DFT results

| Compound | System | Method | Remark | Change in adsorption energy from the clean surface (positive if weaker) [eV] |
|---|---|---|---|---|
| RuO4 adsorbed on O-precovered Ru(10-15) with 8.9 O atoms per nm² | surface cell area 1.35 nm² | rev-vdW-DF2 | this method missed its lab check on clean surfaces; the layer rearranges into a higher form than its reference, and a lower one may exist; it may split as it lands; the search may have missed a lower arrangement of the layer | 2.82 |
| Rh(C2H4)2(acac) adsorbed on Rh(111) precovered with 15.9 Si per nm² | 1.57 nm² cell, acac: acetylacetonate | rev-vdW-DF2 | this method missed its lab check on clean surfaces; it may split as it lands; it binds differently on the clean surface | 1.46 |
| atomic oxygen adsorbed on iridium (211) with oxygen preadsorbed at 7.7 atoms/nm² | surface cell area 1.82 nm² | RPBE//rev-vdW-DF2 | the same calculation in rev-vdW-DF2 missed its lab check on clean surfaces; the clean surface's cell may differ in width | 1.44 |
| MoF5 adsorbed on Mo(110) precovered with 10.7 H per nm² | 1.12 nm² cell | r2SCAN+rVV10//rev-vdW-DF2 | the same calculation in rev-vdW-DF2 missed its lab check on clean surfaces; an adsorbed state may be short-lived; it may split as it lands | 0.89 |